Calculated properties

- In3GaTe2Se2 [P3m1]: HSE06@PBE (remark: doubtful: a single step from semilocal orbitals may not be sound here) theoretical E_gap 0.0 eV
- Mg3Al2N4 (magnesium aluminum nitride) [C2/c, no. 15], -0.75% biaxial strain in the (010) plane: GLLB-SC theoretical E_gap 5.0 eV
- BiSb3S6, atomically thin sheet: GGA-PBE theoretical E_gap 1.6 eV
- ordered Ge0.4Si0.6 [Cm, no. 8], -2% biaxial strain in the (010) plane: GFN1-xTB (tight binding) theoretical E_gap 0.0 eV
- Fe4Pt intermetallic [R-3m, no. 166], on the lattice of Fe4Co: BLYP theoretical E_gap 0.0 eV
- In2Ga3As5 [R3m]: r²SCAN0 theoretical E_gap 1.4 eV [lab value: Ga0.6In0.4As (alloy, F-43m): band gap = 0.9 eV (polycrystal, direct, n-type, extrapolated to 0 K, optical absorption)]
- Li2AgAlN2 (lithium silver aluminum nitride) [Pmn21, no. 31], at 12 GPa: GW (G₀W₀@PBE) (remark: doubtful: the step to a band edge, which was taken from another method's bands, may not hold here) theoretical E_gap 0.8 eV
- SnSiO3 [Pm-3m, no. 221]: GGA-PBEsol theoretical E_gap 1.1 eV
- SrGa2 [P6/mmm]: optB88-vdW theoretical E_gap 0.0 eV
- ordered Mg0.5Hg0.5S0.625Se0.375 [R3m, no. 160]: GGA-PBE (remark: doubtful: so small a gap may close between the k-points) theoretical E_gap 0.0 eV
- Ti3SiO8 [P2/m], -2.4% biaxial strain in the (001) plane: GGA-PBE theoretical E_gap 1.7 eV
- ordered MoS1.5Se0.5, atomically thin sheet: HSE theoretical E_gap 2.1 eV
- SnO2 (stannic oxide) [P1, no. 1]: PBE+D3(BJ) theoretical E_gap 2.3 eV [lab value: SnO2 (P42/mnm): band gap = 3.6 eV (bulk)]
- TiSiO4 (titanium orthosilicate) [I-4, no. 82]: PBE0 theoretical E_gap 6.6 eV
- Mg6LaCu [Amm2], at 1.5 GPa: PW91 theoretical E_gap 0.0 eV
- ordered Sc0.25Ga0.25Al0.5N [P-42m, no. 111], at 10 GPa: GGA-PBE theoretical E_gap 3.1 eV
- WPI [P-6m2, no. 187]: PW91 theoretical E_gap 0.0 eV
- SnGeSb2TeSe4 [Cm, no. 8]: GGA-PBE (remark: doubtful: the gap is so narrow that the bands may be crossed or inverted) theoretical E_gap 0.1 eV
- BiAlO3 [R3m]: GGA-PBE theoretical E_gap 2.6 eV
- Al6P5As [P-4m2, no. 115], on the lattice of Ga6P5As: HSE06@PBE theoretical E_gap 2.1 eV
- Ge2Bi2Te5 [Cm, no. 8]: GGA-PBEsol theoretical E_gap 0.3 eV
- InSbSe3, atomically thin sheet, on the lattice of BiSbSe3: optB86b-vdW theoretical E_gap 0.6 eV
- Li4GaBSb2 [R-3m]: GGA-PBEsol theoretical E_gap 0.0 eV
- TiSi3O8 [Pmm2, no. 25]: HSE theoretical E_gap 3.5 eV
- GeSc2Se2Te2 [Imm2, no. 44], -3.6% uniaxial strain along [001]: B3LYP theoretical E_gap 1.5 eV
- CO2 (carbon dioxide) [Ima2, no. 46], +2% biaxial strain in the (010) plane, other dimensions held: PBE+D3(BJ) theoretical E_gap 6.4 eV
- VWCO [P3m1, no. 156]: GGA-PBE theoretical E_gap 0.0 eV
- cubic perovskite SRO: revTPSS theoretical E_gap 0.0 eV [lab value: SrRuO3 (phase not stated): band gap = 0 eV (metallic, no gap)]
- TiN (titanium mononitride): PBE+rVV10L theoretical E_gap 0.0 eV [lab value: band gap = 0 eV (rock-salt (B1), a metal, no gap)]
- Te3O4 [Pmmm, no. 47], at 4 GPa: PBEsol+D3(BJ) (remark: doubtful: the gap is so narrow that the bands may be crossed or inverted) theoretical E_gap 0.1 eV
- NdOI [P4/nmm, no. 129], at 2 GPa: PBE+D3(BJ) theoretical E_gap 0.0 eV
- MgAgAs-type TiPtGe, +1.6% biaxial strain in the (001) plane: GGA-PBEsol theoretical E_gap 0.8 eV